Calculated properties

## amorphous InGaZnO4 of low density (4.75 g/cm³), Ga atom (neighbours O at 1.82, 1.85 and 1.88 Å; H at 1.62 Å; nearest metal Zn at 2.96 Å; 1.62 Å from the defect) at an O vacancy holding two H (charge +2; as one H on metal and a hydroxyl; the missing O was bonded to 2 In, 1 Ga and 1 Zn; nearest metals Zn at 2.0 Å, Ga at 2.1 Å, In at 2.6 Å, In at 2.7 Å and Ga at 3.3 Å)
r²SCAN results
remark: not checked against measurements; a learned potential made the glass; without the cell's charged background, about 0.2 eV higher per unit of positive charge; with the core hole its sign may differ
initial-state Ga 1s binding energy relative to the average for gallium in the defect-free film: 0.45 eV
Ga 1s binding energy shift in the initial-state approximation, relative to the same atom without the defect: 0.39 eV